Calculated properties

When trigonal GeSn (#156) (at 1.5 GPa) is calculated with hybrid DFT (HSE06), the volume is 28 Å³/atom.
We ran DFT (LDA) on VMo3N4 (P-3m1) and found that its volume is 9 Å³/atom.
When rhombohedral CO3Sb (#166) is calculated with r2SCAN+D3(BJ), the volume is 13 Å³/atom.
We ran SevenNet-0 (machine-learned potential) on Ta2CoIr3 (R-3m) and found that its volume is 15 Å³/atom.
We ran hybrid DFT (HSE06) on rhombohedral Nb2Ta5 (#166) and found that its volume is 18 Å³/atom.
We ran hybrid DFT (HSE06) on Cu4SnGeS6 (Cm) (+3% biaxial strain in the (100) plane) and found that its volume is 20 Å³/atom.
When hexagonal IrRu3 (#194) is calculated with hybrid DFT (HSE06), the volume is 13 Å³/atom.
When Ti4SnPN2 (P-6m2) is calculated with HISS, the volume is 13 Å³/atom.